DFT results

Q: What does DFT-HSE06 give for monoclinic C5Ta6 [C2/m] (+2% (001) biaxial strain)?
A: The calculated band gap is 0.00 eV.

Task: estimate the rev-vdW-DF2 result for hexagonal MoN4Ti2V [P-6m2] (remark: doubtful: it includes the strain energy of another functional's geometry).
Answer: energy of formation -1.38 eV/atom

Q: What does DFT-HSE06 give for monoclinic Cd2Zn [C2/m] (keeping the Au2Zn lattice)?
A: The lowest optical phonon at the zone centre (negative if imaginary) is 103.2 cm⁻¹.

Task: estimate the DFT (LDA) result for TaIrRhZn [I-4m2] (+1.5% uniaxial strain along [001]).
Answer: density of states within about 0.2 eV of the Fermi level 0.320 states/eV per atom, mean Fermi velocity 6.994 10⁵ m/s, energy relative to the unstrained cell 1.805 meV/atom and uniaxial stress, positive in tension 2.497 GPa

Q: What does DFT (LDA) give for A15 AlMo3?
A: The energy of formation is -0.25 eV/atom.

Q: What does PET-OMat-S (machine-learned potential) give for tetragonal BLiO4Ti [I-4]?
A: The elastic constant C44 is 45.83 GPa, the Poisson's ratio (Hill average) is 0.234, the longitudinal speed of sound in a polycrystal is 6.598 km/s, the transverse speed of sound in a polycrystal is 3.887 km/s and the elastic Debye temperature is 573.8 K.

Q: What does DFT-HSE06 give for cubic La3OZn [Pm-3m] (keeping the MgLa3O lattice)?
A: The lowest optical phonon at the zone centre (negative if imaginary) is 64.20 cm⁻¹.

Q: What does DFT-PBEsol give for VNi2 [Cmcm]?
A: The density is 8.407 g/cm³, the mean distance to the nearest neighbour is 2.415 Å, the lattice constant a is 7.495 Å, the lattice constant b is 4.326 Å, the lattice constant c is 4.102 Å and the mean distance from the Ni site to its 12 nearest neighbours is 2.499 Å.

Task: estimate the DFT-r2SCAN result for Bi4P2Se3S [Cm].
Answer: volume 27.3 Å³/atom

Task: estimate the OFR2 result for tetragonal AlCoGe [P4/nmm] (-1% (110) biaxial strain).
Answer: density of states within about 0.2 eV of the Fermi level 0.360 states/eV per atom, spin polarisation near the Fermi level 35.58 %, largest spin moment on one atom 0.520 μB, energy relative to the unstrained cell -4.455 meV/atom and mean in-plane stress, positive in tension -3.313 GPa

Task: estimate the HISS result for monoclinic AgGaHg2S2Se2 [Cm] (keeping the AgHg2InSe2S2 lattice).
Answer: calculated band gap 0.97 eV

Q: What does r²SCAN+rVV10 give for monoclinic CaCu2SSe [C2/m]?
A: The hole mass (harmonic mean over directions) is 0.378 m_e and the energy of mixing from CaCu2S2 and CaCu2Se2 in the P-3m1 structure is 2.727 meV/atom.

Q: What does DFT-HSE06 give for trigonal ordered Mg0.25Hg0.25Zn0.5O [P3m1]?
A: The calculated smallest direct gap is 0.966 eV.

Q: What does optB86b-vdW give for tetragonal As2ScSi2Zr [P4mm]?
A: The density of states within about 0.2 eV of the Fermi level is 0.520 states/eV per atom.

Task: estimate the DFT-PBEsol result for hexagonal AsCa3Na3Sb2 [P-62m].
Answer: hole mass (harmonic mean over directions) 0.257 m_e, shear modulus (Hill average) 25.77 GPa, Young's modulus (Hill average) 62.49 GPa, elastic constant C11 66.86 GPa and elastic constant C12 18.97 GPa

Task: estimate the PBEsol+DMFT result for rhombohedral LiRhSe2 [R3m].
Answer: calculated band gap 1.05 eV

Task: estimate the DFT-PBEsol result for TiTaGaC [P-3m1].
Answer: volume 13.7 Å³/atom

Q: What does DFT-HSE06 give for SnGe2SSeTe [Cm] (remark: doubtful: it relaxed to a cell whose proportions differ from the given one's by over 8%)?
A: The energy of formation is -0.19 eV/atom.

Q: What does DFT-r2SCAN give for Ru2PdSi2 [P4/mbm]?
A: The density of states within about 0.2 eV of the Fermi level is 0.541 states/eV per atom.

Q: What does SCAN0 give for CsInH4 [F-43m]?
A: The calculated smallest direct gap is 6.240 eV.

Q: What does DFT-PBEsol give for rhombohedral Au3NbS3Te [R3m]?
A: The bulk modulus is 40 GPa.

Task: estimate the B3LYP result for tetragonal Cd4Se5Sn [I-4] (+1% (001) biaxial strain).
Answer: calculated band gap 2.24 eV

Q: What does DFT-HSE06 give for tetragonal AuCa2NRh [P4/mmm]?
A: The calculated band gap is 0.00 eV.

Q: What does DFT-PBEsol give for tetragonal AgPd2Sn [P4/mmm]?
A: The density of states within about 0.2 eV of the Fermi level is 0.437 states/eV per atom, the elastic constant C11 is 145.9 GPa, the elastic constant C12 is 152.0 GPa, the elastic constant C13 is 131.0 GPa, the elastic constant C33 is 180.4 GPa and the elastic constant C44 is 43.96 GPa.

Q: What does DFT-PBEsol give for cubic F6FeTa [Fm-3m]?
A: The lowest optical phonon at the zone centre (negative if imaginary) is 39.45 cm⁻¹.

Task: estimate the DFT-r2SCAN result for monoclinic AgPdPt3 [C2/c].
Answer: mean distance from the Pt site to its 12 nearest neighbours 2.798 Å

Q: What does DFT-PBEsol give for Y2Hf2O7 [C2/m]?
A: The volume is 16.0 Å³/atom.

Task: estimate the DFT-HSE06 result for rhombohedral Lu2Ni3Rh [R-3m].
Answer: lowest optical phonon at the zone centre (negative if imaginary) 91.41 cm⁻¹

Task: estimate the CAM-B3LYP result for monoclinic mercury(II) cyanamide [P2_1/c] (-1.5% (010) biaxial strain).
Answer: calculated band gap 6.19 eV

Task: estimate the DFT-PBEsol result for trigonal Cu3Te2 [P-3m1].
Answer: phonon-limited resistivity at 300 K 17.8 μΩ cm

Q: What does r²SCAN+D3(BJ) give for monoclinic ordered Si0.25Ge0.75N [Pm]?
A: The mean electronic relative permittivity is 5.570 and the long-wavelength refractive index (mean over directions) is 2.360.

Task: estimate the DFT-PBEsol result for vacancy-ordered double perovskite Cs2ZrBr6 [Fm-3m] (remark: doubtful).
Answer: hole mass (harmonic mean over directions) 1.223 m_e